Computed values

| Crystal | Space group | System | Functional | Average DOS within approximately ±0.4 eV of the Fermi level [states/eV per atom] |
|---|---|---|---|---|
| orthorhombic Ag2In | Pnma, orthorhombic | neutral antisite indium on the silver sublattice (site 1 of 2), 24-atom simulation cell | r2SCAN | 0.294 |
| Ta2V3Sn | P63/mmc | neutral Ta-on-Sn antisite, 36-atom cell | BEEF-vdW | 1.022 |